Pd3AuSb8 (R-3), (0001) surface, thickness t = 3.8 Å
functional: HSE
remark: doubtful: it includes the strain energy of another functional's geometry
surface energy γ: 0.43 J m-2

LaScPt2Ge2 (P-3m1), (10-10) surface, thickness t = 15.1 Å
functional: GGA-PBEsol
surface energy γ: 1.80 J m-2

Mg3Y3Pt2Al (P-62m), (10-10) surface, 6.4 Å film
functional: r2SCAN+SOC
surface energy γ: 1.29 J m-2

AuCu5Sn6 (R-3), (11-20) surface, thickness t = 10.8 Å
functional: MACE-MPA-0 (machine-learned potential)
surface energy γ: 0.60 J m-2

Hf4Sb2AsP (P-3m1), (11-20) surface, 3.8 Å film
functional: HSE
remark: doubtful: it includes the strain energy of another functional's geometry
surface energy γ: 1.07 J m-2

PdNiSb (F-43m), (110) surface, thickness t = 10.4 Å
functional: HISS
remark: doubtful: it includes the strain energy of another functional's geometry
surface energy γ: 1.14 J m-2

TiSi (Cmmm), (010) surface, thickness t = 6.2 Å
functional: r2SCAN+rVV10
remark: doubtful: it includes the strain energy of another functional's geometry
surface energy γ: 1.37 J m-2

Sc2IrAg (Fm-3m), (110) surface, thickness t = 9.3 Å
functional: GGA-PBEsol
surface energy γ: 1.39 J m-2